First-principles data

We ran DD-r2SCAN on the point defect Zn(Si) in beta-Si3N4 (total magnetic moment 2 μB for q = 0 and 1 μB for q = -1) and found that its mass-weighted lattice relaxation ΔQ between the 0 and -1 charge states is 1.18 amu^½ Å and its largest single-atom relaxation between charge states 0 and -1 is 0.09 Å.